Calculated properties

With r2SCAN, we obtain for Al3 Ca1 Cu2 (P6/mmm) a lattice constant a of 5.369 Å, a lattice constant c of 4.065 Å, a density of 4.060 g/cm³, a mean distance to the nearest neighbour of 2.647 Å and a mean distance from Ca to its 18 nearest neighbours of 3.278 Å.
Calculations on Pd substituting for Cr in CrIr3 (Pm-3m) (1 in 8) with PBEsol yield a lattice constant a of 3.783 Å, a mean distance from the doped site to its 12 nearest neighbours of 2.714 Å and a change in volume per atom of 0.474 %.
With r2SCAN, we obtain for the Al_Si defect in Ag2 Ge1 Si1 Sr1 (I4mm) (1-in-5 replacement) a lattice constant a of 4.444 Å, a lattice constant c of 10.63 Å, a mean distance from the doped site to its 5 nearest neighbours of 2.599 Å and a change in volume per atom of 0.914 %.
With r2SCAN, we obtain for the Co_Ni defect (4-fold site) in Ga4 Ni3 Rh1 Y2 (C222) (1-in-9 replacement) a lattice constant a of 5.805 Å, a lattice constant b of 5.804 Å, a lattice constant c of 9.695 Å, a mean distance from the doped site to its 4 nearest neighbours of 2.400 Å and a change in volume per atom of -0.025 %.
With r2SCAN, we obtain for Ni substituting for Mn in VCr2Mn (I4/mmm) (1 in 8) (remark: doubtful: the cells may be in different spin or electronic states, so their differences needn't come from the stated change) a lattice constant a of 4.221 Å, a lattice constant c of 11.81 Å, a mean distance from the doped site to its 8 nearest neighbours of 2.567 Å and a change in volume per atom of 14.58 %.
With r2SCAN, we obtain for Y2Fe3Al (R-3m) a lattice constant a of 5.289 Å and a lattice constant c of 13.12 Å.
With PBEsol, we obtain for Pb2 Pu1 (I41/amd) a lattice constant a of 4.704 Å and a lattice constant c of 29.32 Å.
With r2SCAN, we obtain for As1 In4 N1 P2 (Cm) a lattice constant a of 13.46 Å, a lattice constant b of 4.047 Å, a lattice constant c of 7.015 Å, a density of 5.394 g/cm³, a mean distance to the nearest neighbour of 2.376 Å and a β of the conventional cell of 100.5 °.
Calculations on Ba1 Hf1 S3 (R-3c) with r2SCAN yield a lattice constant a of 7.093 Å and a lattice constant c of 17.00 Å.
With r2SCAN, we obtain for Sc2InF7 (Cmmm) a lattice constant a of 6.553 Å, a lattice constant b of 10.78 Å, a lattice constant c of 4.071 Å, a density of 3.901 g/cm³, a mean distance to the nearest neighbour of 2.144 Å and a mean distance from Sc to its 7 nearest neighbours of 2.086 Å.
With r2SCAN, we obtain for Ag2 Cu1 Sb1 Se4 (I-42m) a lattice constant a of 5.750 Å, a lattice constant c of 12.47 Å, a density of 5.774 g/cm³, a mean distance to the nearest neighbour of 2.492 Å and a shortest distance between two atoms of 2.420 Å.
With r2SCAN, we obtain for TaFe (Pm-3m) a lattice constant a of 3.061 Å.